Computed values

Co3TeO8 (P6_3mc, no. 186) by r²SCAN+U => mean phonon frequency (Co) 345 cm-1, mean phonon frequency (Te) 246 cm-1, mean phonon frequency (O) 512 cm-1